Calculated properties

Nb3V (Cmcm) | LDA | density of states within about 0.2 eV of the Fermi level 1.470 states/eV per atom
BaPd2Si (P63/mmc) | r2SCAN | volume 22.8 Å³/atom